Computed values

crystal & system & method & remark & quadrupole coupling C_Q of ¹⁷O [MHz] & field-gradient asymmetry η \\
\hline
amorphous InGaZnO4 of low density (4.75 g/cm³) & O atom (bonded to 2 In and 1 Zn at 1.99 to 2.08 Å), defect-free, quenched sample 7 & DFT (r2SCAN) & such values missed their lab check; a learned potential made the glass & 4.83 & 0.56 \\